Calculated properties

formula	symmetry	theory	result
LiNiPtO₄	Imma	r²SCAN+U	unsigned on-site spin magnetic moment (Ni, w/ SOC) 1.11 μ_B
V2Pd5Pt4	P2/m	r²SCAN	unsigned on-site spin magnetic moment (V, w/ SOC) 0.86 μ_B
Ra₂MgPuO₆	Fm3̄m	r²SCAN+U	unsigned on-site spin magnetic moment (Pu, w/ SOC) 1.95 μ_B
MnNiIr2	P4/mmm	r²SCAN	unsigned on-site spin magnetic moment (Mn, w/ SOC) 3.32 μ_B; total spin moment (SOC included) 3.16 μB per formula unit
Ca₂FePt₃Si₄	P4̄m2	r²SCAN	unsigned on-site spin magnetic moment (Fe, w/ SOC) 2.51 μ_B
Ra₂ScPuO₆	Fm3̄m	r²SCAN+U	unsigned on-site spin magnetic moment (Pu, w/ SOC) 2.58 μ_B
PbSc₂NpO₈	Cmmm	r²SCAN	unsigned on-site spin magnetic moment (Np, w/ SOC) 0.93 μ_B
Cu3(SeO3)2I2	C2/m	r²SCAN+U+rVV10	unsigned on-site spin magnetic moment (Cu, w/ SOC) 0.62 μ_B
MnSnTe2	R-3m	r²SCAN+rVV10	unsigned on-site spin magnetic moment (Mn, w/ SOC) 4.44 μ_B
Ba2PaVO6	Fm-3m	r²SCAN	unsigned on-site spin magnetic moment (V, w/ SOC) 1.47 μ_B
Na₂CaPuO₄	P2/m	r²SCAN+U	unsigned on-site spin magnetic moment (Pu, w/ SOC) 3.37 μ_B
Tl₂Ba₃SrCu₂HgO₁₀	I4mm	r²SCAN+U	unsigned on-site spin magnetic moment (Cu, w/ SOC) 0.56 μ_B
FrGdZnS₃	Cmcm	r²SCAN+rVV10	unsigned on-site spin magnetic moment (Gd, w/ SOC) 6.93 μ_B
GdIrBN	P4/nmm	r²SCAN	unsigned on-site spin magnetic moment (Gd, w/ SOC) 6.85 μ_B
CsTl₂MoCl₆	P2₁/c	r²SCAN+U+rVV10	unsigned on-site spin magnetic moment (Mo, w/ SOC) 2.15 μ_B; total spin moment (SOC included) 3.00 μB per formula unit
NaPuO(PO4)	C2/c	r²SCAN	unsigned on-site spin magnetic moment (Pu, w/ SOC) 3.31 μ_B; total spin moment (SOC included) 3.85 μB per formula unit
Tl5USe4	C2/m	r²SCAN+rVV10	unsigned on-site spin magnetic moment (U, w/ SOC) 2.22 μ_B
C₆H₁₆Br₆N₄O₄Re	P1̄	r²SCAN+rVV10	unsigned on-site spin magnetic moment (Re, w/ SOC) 1.93 μ_B; total spin moment (SOC included) 2.94 μB per formula unit
TaFeNiPt	Pmmm	r²SCAN	unsigned on-site spin magnetic moment (Ta, w/ SOC) 0.24 μ_B; unsigned on-site spin magnetic moment (Fe, w/ SOC) 2.41 μ_B
Fe6PdPt3	P21/m	r²SCAN	unsigned on-site spin magnetic moment (Pd, w/ SOC) 0.35 μ_B; unsigned on-site spin magnetic moment (Pt, w/ SOC) 0.44 μ_B; total spin moment (SOC included) 20.07 μB per formula unit
YbFe₆Ga₆	Immm	r²SCAN	unsigned on-site spin magnetic moment (Yb, w/ SOC) 0.29 μ_B; unsigned on-site spin magnetic moment (Fe, w/ SOC) 2.34 μ_B; total spin moment (SOC included) 12.30 μB per formula unit
TaS₂ (tantalum disulfide)	Fmm2	r²SCAN+rVV10	unsigned on-site spin magnetic moment (Ta, w/ SOC) 0.28 μ_B; total spin moment (SOC included) 0.63 μB per formula unit
TlCu2SnCl8	P-1	r²SCAN+rVV10	unsigned on-site spin magnetic moment (Cu, w/ SOC) 0.33 μ_B
HfVSi₂O₇	C2	r²SCAN+U	unsigned on-site spin magnetic moment (V, w/ SOC) 2.27 μ_B